Calculated properties

When TeSe (C2) is calculated with PBEsol, the lattice parameter a is 13.25 angstrom, the cell parameter along the b axis is 4.144 angstrom, the unit-cell parameter c is 7.212 angstrom, the density is 6.192 g/cm3, the ⟨dNN⟩ is 2.665 angstrom and the angle between the a and c axes of the conventional cell is 122.9 degrees. We ran PBE+U on AgMn2BiO4 (P4/nmm) and found that its lattice parameter a is 7.545 angstrom and its unit-cell parameter c is 4.816 angstrom.